Cd5 S4 Se2 Zn1 (Cm, #8) | r²SCAN | average volume per atom 25.4 Å³ per atom
Cu1 Fr5 O2 Se1 (P4/mmm, #123) | r²SCAN | average volume per atom 38.7 Å³ per atom
F1 Li2 O2 Sc1 (P-3m1, #164) | PET-OMAD-S (machine-learned potential) | average volume per atom 9.6 Å³ per atom
intermetallic Mg2Sc (Fd-3m, #227) | SevenNet-l3i5 (machine-learned potential) | average volume per atom 23.4 Å³ per atom